Simulation summary

We ran HSE12s on CaNb2Ru3 in P4/mmm and found that its DOS within ~0.4 eV of EF is 0.377 states/eV per atom.

When the point defect Ca_Y in Y2IrNi in Fm-3m (1 in 16) is calculated with BEEF-vdW, the DOS within ~0.4 eV of EF is 0.529 states/eV per atom.